Calculated properties

According to r2SCAN, V2Co3Ga3 [Immm] has a log-log slope of magnetic moment versus volume of 6.54 and a bulk modulus of 160 GPa.

According to HSE06, NaPbScCl6 [P-31c] has a theoretical band gap of 4.98 eV.

According to r²SCAN shifted to the HSE06 gap, KNaThF6 [P-3] has an energy at which direct absorption first reaches 1 per micrometre of 9.49 eV, a theoretical onset energy in excess of the band gap Eg of 0.18 eV, an energy at which direct absorption first reaches 10 per micrometre of 9.62 eV, a direct optical absorption coefficient α at λ = 589 nm of 0.00 per μm and an ideal PCE at 0.5 μm absorber thickness (direct transitions only) of 0.0 %.

At the r2SCAN level, Y2Cu2Ag [Cmmm] shows a smallest copper–copper separation d_min of 2.43 Å, a Cu–Ag nearest-neighbor distance of 2.83 Å and an Y–Cu nearest-neighbor distance of 2.89 Å.

According to r2SCAN, RbBa2OsO6 [P2_1/c] has a volume magnetization μ0M of 0.068 T and a Fermi-level spin polarization of 100 %.

At the r2SCAN level, Fe2Rh5Pd [I4/mmm] shows a local magnetic moment on Fe of 3.40 μ_B and a local magnetic moment on Pd of 0.17 μ_B.

At the r2SCAN level, Ca3In2Ga2 [C2/m] shows an elastic stiffness C11 of 82.9 GPa, an elastic stiffness C12 of 21.7 GPa, an elastic stiffness C13 of 26.6 GPa, an elastic stiffness C22 of 77.8 GPa, an elastic stiffness C23 of 21.8 GPa and an elastic stiffness C33 of 85.3 GPa.

At the r²SCAN+rVV10 level, C11H12ClNO3 [P-1] shows a Cl quadrupolar coupling constant CQ (absolute value) of 64.9 MHz and a highest pure quadrupole resonance frequency of chlorine of 32.5 MHz.

According to r2SCAN, Au2SnSb [R-3m] has a volume per atom of 23.1 A^3/atom.

At the r2SCAN level, Ca2BiTaO6 [R-3] shows an E above hull of 81 meV/atom, a cohesive energy of 5.89 eV atom⁻¹, a volumetric mass density of 6.68 g cm⁻³ and a heat of formation with spin-orbit effects included of -2.695 eV atom⁻¹.

According to r2SCAN, Sc2HfS4 [Cmmm] (remark: metallic, and in good metals electrons carry most of the heat) has an electronic thermal conductivity at 300 K from the Wiedemann–Franz law (PBEsol) of 20 W/m-K, a bulk-to-shear modulus ratio of 1.44, a longitudinal wave speed cL of 5.66 km s⁻¹, a shear wave velocity of 3.40 km s⁻¹, an average sound velocity of 3.76 km s⁻¹, a ΘD of 414 K and a theoretical minimum κL of 0.95 W/m-K.

According to r²SCAN+U, In3CrO6 [P2_1/c] has an avg. Bader vol. (In) of 11.6 Å^3, an avg. Bader vol. (Cr) of 7.6 Å^3 and an avg. Bader vol. (O) of 12.0 Å^3.

According to r²SCAN+rVV10, SrUSn2S6 [R3] has an E above hull of 165 meV/atom, a cohesive energy of 4.49 eV atom⁻¹, a volumetric mass density of 4.71 g cm⁻³ and a heat of formation with spin-orbit effects included of -1.171 eV atom⁻¹.

According to r²SCAN shifted to the HSE06 gap, LaRhTiO6 [C2] has an index of refraction at 56° to the a-axis for a wavelength of 589 nm of 2.06, a refractive index along the b axis at 589 nm of 2.33 and a n(589 nm) at 31° from c of 2.39.

According to HSE06, Rb3MgNi2F9 [P-3m1] has a maximum absolute site-projected moment within Ni spheres of 1.77 μ_B.

At the r²SCAN+rVV10 shifted to the HSE06 gap level, Na2TeBr6 [R-3] shows a refractive index for 589 nm light polarised normal to the c axis of 2.41 and a nc(589 nm) of 2.42.

At the r2SCAN level, V3W4Cr [P4/mmm] shows an average imaginary part of the interband relative permittivity (800–2500 nm) of 33.

At the HSE06 level, C26H16N4O4 [P-1] shows a theoretical band gap of 2.41 eV.

According to r2SCAN, PrAuGe [P6_3mc] has a resistivity–mean free path product along the worst axis of 86.4 ×10⁻¹⁶ Ω m².

According to r2SCAN, CsAlW2O8 [P-3m1] has a W–O nearest-neighbor distance of 1.74 Å, an Al–O nearest-neighbor distance of 1.89 Å and a Cs–O nearest-neighbor distance of 3.30 Å.

According to HSE06, YIr2GaSi [P4/nmm] has a theoretical band gap of 0.00 eV.

According to r2SCAN, Zr2TiIr2 [Immm] has an interband ε2 at 0.5 eV of 80, an interband ε2 at 0.75 eV of 52, an interband ε2 at 1 eV of 34, an interband ε2 at 1.25 eV of 30, an interband ε2 at 1.5 eV of 22 and an interband ε2 at 2 eV of 22.

According to r²SCAN shifted to the HSE06 gap, KNiIO6 [P312] has an energy at which direct absorption first reaches 1 per micrometre of 3.31 eV, a theoretical onset energy in excess of the band gap Eg of 0.03 eV, an energy at which direct absorption first reaches 10 per micrometre of 3.50 eV, a direct optical absorption coefficient α at λ = 589 nm of 0.00 per μm and an ideal PCE at 0.5 μm absorber thickness (direct transitions only) of 2.2 %.

At the r²SCAN+U+rVV10 level, Sr2MnSnCl8 [P2/m] shows a hole effective mass at 2° from [101] of 1.0 m_e, a mh* along b of 1.1 m_e and a hole effective mass at 4° from [10−1] of 7.2 m_e.